interstitial H near the interface of amorphous HfO2 on amorphous Al2O3, 4.6 Å into the amorphous Al2O3 from interface 2, bonded to 1 O at charge +1, bonded to 2 Al at charge -1 / DFT-HSE06 (remark: one site in one model; this method missed its lab check) / thermodynamic transition level ε(+1/-1) relative to the valence band maximum of amorphous HfO2: 3.75 eV / conduction band minimum of amorphous HfO2 minus the (+1/-1) charge transition level: 1.80 eV / thermodynamic transition level ε(+1/-1) relative to the valence band maximum of amorphous Al2O3: 3.69 eV / conduction band minimum of amorphous Al2O3 minus the (+1/-1) charge transition level: 1.75 eV
Ga2O3 (amorphous), O atom (bonded to 3 Ga at 1.79 to 1.94 Å), quenched structure 1, no defects / r²SCAN with semicore states (remark: such values missed their lab check; a learned potential made the glass) / ¹⁷O quadrupolar coupling constant C_Q: 5.02 MHz
reaction Rh(CH2CHCH)* → Rh* + CH2CHCH* on Al/Rh-terminated RhAl(110) / RPBE//rev-vdW-DF2 / activation energy from the adsorbed reactant: 0.90 eV
hexagonal GaN, iron substituting for gallium (Fe(Ga)), μ_tot(q = 0) = 5 μB, μ_tot(q = -1) = 4 μB / DFT-HSE06 (remark: this level is far from its measurements; such barriers missed their lab check, and real ones can be far lower) / classical electron-capture energy barrier from the crossing of the configuration-coordinate curves, initial charge 0: 0.00 eV / electron capture barrier from Marcus theory (initial charge state 0): 0.00 eV / classical barrier for hole capture at charge state -1 (configuration-coordinate diagram): 2.19 eV / ΔEb for h⁺ capture (Marcus), initial charge state -1: 2.20 eV